- ErFeO₃ (Pnma): r2SCAN+U Bader partial charge averaged over Er sites 2.20 e, Bader partial charge averaged over Fe sites 1.89 e, Bader partial charge averaged over O sites -1.36 e
- Se (C2/m): r2SCAN+rVV10 Bader partial charge averaged over Se sites 0.00 e
- Hf₂AuC (Cmcm): r2SCAN meta-GGA Bader partial charge averaged over Hf sites 1.77 e, Bader partial charge averaged over Au sites -1.30 e, Bader partial charge averaged over C sites -2.24 e
- YAuZn₂Al (Imm2): r2SCAN meta-GGA Bader partial charge averaged over Y sites 1.78 e, Bader partial charge averaged over Au sites -2.01 e, Bader partial charge averaged over Zn sites -0.53 e, Bader partial charge averaged over Al sites 1.28 e
- K₃NaHg₂F₉ (P3̄m1): r2SCAN meta-GGA Bader partial charge averaged over K sites 0.92 e, Bader partial charge averaged over Na sites 0.90 e, Bader partial charge averaged over Hg sites 1.44 e, Bader partial charge averaged over F sites -0.73 e
- Rb₂Ag₃PaBr₁₂ (R3̄m): r2SCAN+rVV10 Bader partial charge averaged over Rb sites 0.91 e, Bader partial charge averaged over Ag sites 0.62 e, Bader partial charge averaged over Pa sites 2.43 e, Bader partial charge averaged over Br sites -0.51 e
- PuRhAsH (P4/nmm): r2SCAN meta-GGA Bader partial charge averaged over Pu sites 1.48 e, Bader partial charge averaged over Rh sites -0.34 e, Bader partial charge averaged over As sites -0.52 e, Bader partial charge averaged over H sites -0.62 e
- La₃Zn₄Ga₄ (Immm): r2SCAN meta-GGA Bader partial charge averaged over La sites 1.47 e, Bader partial charge averaged over Zn sites -0.38 e, Bader partial charge averaged over Ga sites -0.72 e
- Sc₂WFe₃ (P6₃/mmc): r2SCAN meta-GGA Bader partial charge averaged over Sc sites 1.47 e, Bader partial charge averaged over W sites -0.85 e, Bader partial charge averaged over Fe sites -0.70 e
- Sc₄Ru₂PdGa (R3̄m): r2SCAN meta-GGA Bader partial charge averaged over Sc sites 1.52 e, Bader partial charge averaged over Ru sites -1.76 e, Bader partial charge averaged over Pd sites -1.53 e, Bader partial charge averaged over Ga sites -1.03 e
- AgZn2Al2 (R-3m): r2SCAN meta-GGA Bader partial charge averaged over Ag sites -0.18 e, Bader partial charge averaged over Zn sites -0.16 e, Bader partial charge averaged over Al sites 0.25 e
- ordered Ba₀.₇₅Sr₀.₂₅O (Pm3̄m): r2SCAN meta-GGA Bader partial charge averaged over Ba sites 1.47 e, Bader partial charge averaged over Sr sites 1.56 e, Bader partial charge averaged over O sites -1.49 e
- La₂Pd₂Pb (P4/mbm): r2SCAN meta-GGA Bader partial charge averaged over La sites 1.46 e, Bader partial charge averaged over Pd sites -1.11 e, Bader partial charge averaged over Pb sites -0.71 e
- CoGaWO₆ (P4₂nm): r2SCAN+U Bader partial charge averaged over Co sites 1.60 e, Bader partial charge averaged over Ga sites 2.06 e, Bader partial charge averaged over W sites 3.25 e, Bader partial charge averaged over O sites -1.15 e
- Ca3Ti2O7 (I4/mmm): r2SCAN meta-GGA Bader partial charge averaged over Ca sites 1.61 e, Bader partial charge averaged over Ti sites 2.34 e, Bader partial charge averaged over O sites -1.36 e
- Mg2Sc3VS8 (R-3m): r2SCAN meta-GGA Bader partial charge averaged over Mg sites 1.68 e, Bader partial charge averaged over Sc sites 1.90 e, Bader partial charge averaged over V sites 1.60 e, Bader partial charge averaged over S sites -1.33 e